At the HSE06 level, monoclinic CuP$_{2}$TeO$_{8}$ [P2$_{1}$/m] shows a calculated band gap of 4.1 eV.
According to HSE06, RbYW2O8 [C2/c] has a calculated band gap of 5.2 eV.